First-principles data

Formula & Space group & Case & Functional & Remark & Result \\
\hline
non-crystalline Ga-Zn oxide of metal composition Ga:Zn = 1:2 & - & Zn atom (bonded to 4 O; 3.85 Å from the defect) at interstitial H (charge -1; as a hydroxyl; nearest metals Zn at 2.4 Å, Ga at 2.4 Å, Zn at 2.4 Å, Zn at 2.7 Å and Zn at 2.7 Å) & LAK on r²SCAN geometries & such values missed their lab check; a learned potential made the glass; metals trap two of the electrons, and in HSE06 such forms are almost never as stable as charge +1 & electric quadrupole interaction constant C_Q(⁶⁷Zn) 33.8 MHz \\
I4/mmm Pt2Si(112) under a thin melt-quenched SiO2 layer & - & layer of 40 atoms per nm², mean of 2 samples, 137 Å² surface cell & r²SCAN + Boltzmann transport & this method missed its lab check on pure metals; a learned potential made the layer & degree of diffuse electron scattering, 1 - p (0 when purely specular) 0.889; dρ/d(1/t) per surface in the thick-film limit, averaged over transport directions 26.66 μΩ cm nm; resistivity increase due to surface scattering times film thickness, per surface, for thick films carrying current along [11-1] 23.44 μΩ cm nm; resistivity increase due to surface scattering times film thickness, per surface, for thick films carrying current along [1-10] 29.82 μΩ cm nm \\
ZrO2 + 6.25 at.% Lu + 6.25 at.% Nb (cation basis), orthorhombic Pbca, antipolar & - & stress-free, one quasi-random Zr28Lu2Nb2O64 cell & LDA & not checked against measurements & calculated band gap E_g (counting any defect levels) 3.18 eV \\
wurtzite GaN with Dy on 8.33% of the cation sites & - & stress-free, one quasi-random Ga44Dy4N48 cell & PBEsol & not checked against measurements & a-axis lattice parameter 3.236 Å; cell parameter c 5.222 Å \\
the gas-phase dissociation AlCpCl → AlCl + Cp & - & - & PBE0-D3(BJ)//ωB97X-D3(BJ) & not checked against measurements & energy required to break the bond at T = 0 K 1.75 eV \\
InGaZnO4 in the amorphous phase & - & O atom (bonded to 3 In and 1 Zn; 3.51 Å from the defect) at an O vacancy (charge 0; the missing O was bonded to 2 In and 1 Zn; nearest metals In at 1.8 Å, In at 1.8 Å, Zn at 2.9 Å, Zn at 3.4 Å and Ga at 3.6 Å) & r²SCAN & such values missed their lab check; a learned potential made the glass & ¹⁷O C_Q 1.11 MHz; EFG asymmetry parameter η 0.40 \\
alpha-quartz silicon dioxide & #154 & Tc_Si, charge +2, spin 1/2, about C2 symmetry, nucleus: Tc with 4 O at 1.74 to 1.75 Å, part of the defect and with the most spin & r²SCAN on HSE06 geometries & transition-metal guests' couplings missed their lab check; the orbital term is left out, and may be large & axial ⁹⁹Tc hyperfine coupling b (A∥ = a + 2b) 103 MHz \\
substitutional Fe on the Mo site with an adjacent H adatom in freestanding single-layer 2H-MoS2 & - & - & r²SCAN+rVV10 & a lower bound, as the guest's own compounds aren't counted; not checked against measurements & ΔE_f(q = 0) at the Mo-rich limit, with μ_Fe set by Fe(bcc) and μ_H by H2(g) 3.49 eV; ΔE_f(q = 0) at the S-rich limit, with μ_Fe set by Fe(bcc) and μ_H by H2(g) 0.72 eV \\
near-interface Ga vacancy in a pseudomorphic Al0.5Ga0.5N/GaN(0001) heterostructure & - & 6.0 Å into the Al0.5Ga0.5N from interface 2, the N face, (000-1), of GaN against Al0.5Ga0.5N, at a site bonded to 4 N & HISS & one site in one model; the defect moves or rebonds away from this site; a broken-symmetry spin state; the same calculation in HSE06 missed its lab check & effective correlation energy U for defect charge q = +2 -1.25 eV; effective correlation energy U for defect charge q = +1 1.28 eV \\
single S_Rh defect on a site 2.2 Å under the stepped (211) surface of Rh & - & S relaxes off the site & rev-vdW-DF2 & this method missed its lab check on pure metals; metastable, as the impurity lies over 1 eV lower away from the site; reference state: run without spin, though it may be magnetic & segregation energy relative to the equivalent site 4.5 Å below the surface (negative if this site is favored) -0.62 eV \\
gas-phase protolysis MoO2Cl2 + CH3CH(CH3)OH → MoO2(CH3CH(CH3)O)Cl + HCl & - & - & ωB97X-D3(BJ) & - & entropy change of the reaction at 298 K and 1 bar -29.5 J/(mol K); zero-point vibrational energy contribution to the heat of reaction -10.3 kJ mol⁻¹ \\
hexafluoroacetylacetone (enol) adsorbed on Si(100)-(2×1), with one H on each dimer atom & - & coverage 0.85 per nm², intact & r²SCAN+rVV10 & not checked against measurements; at best metastable, as a reacted form is lower in r2SCAN+rVV10 & adsorption energy (negative if bound) -0.38 eV \\
alpha-aluminium oxide & - & Ir_Al, net spin 0 μB at charge 0 and 1 μB at charge -1 & HSE06 & such energies were too low in their lab check & vertical optical ionization energy, electron to the conduction band, initial charge state -1 3.57 eV; vertical emission energy for radiative hole capture at charge state -1 4.54 eV \\
carbon (C) & #227 & Cu_i & r²SCAN & - & shortest Cu–C separation, defect charge 0 1.66 Å; shortest Cu–C separation, defect charge -2 1.71 Å \\
thermal ALD of Ru on Ru(0001) from Ru(N,N'-dimethylacetamidinate)2(CO)2, followed by O3 & - & doses: 10 Pa for 2 s then 100 Pa for 10 s, with 5 s purges, Me-amd: N,N'-dimethylacetamidinate & a mean-field microkinetic model on r²SCAN+rVV10//rev-vdW-DF2 (worse than guessing on published processes) & this model missed its lab check; the model has no sink for the precursor's carbon, so any that stays limits growth; self-limited growth, with solid C favoured & net Ru GPC at 200 °C 0.73 atoms/nm² \\
wurtzite Al0.75Sc0.25N with B on 8.33% of the cation sites & - & (0001) film at -1% biaxial strain, one quasi-random Al32Sc12B4N48 cell & r²SCAN+rVV10 & - & ECN of N 3.2; mean N bond length 1.828 Å \\